* Ca3Ga2O6 [I4/mmm]: r2SCAN a-axis length 3.775 Å, c-axis lattice parameter 19.03 Å, density ρ 4.355 g/cm³, mean NN distance 2.008 Å, shortest O–X distance (X in the first shell) 1.860 Å, longest center-to-vertex distance in the O coordination polyhedron 1.928 Å
* TiCoGe [P-62m], at 5 GPa: r2SCAN a-axis length 6.116 Å, c-axis lattice parameter 3.661 Å, density ρ 7.536 g/cm³, mean NN distance 2.433 Å, shortest Co–X distance (X in the first shell) 2.359 Å, longest center-to-vertex distance in the Co coordination polyhedron 2.927 Å; vs observed: TiCoGe (Fe2P type, P-62m) at ambient pressure: a = 6.222, c = 3.728 Å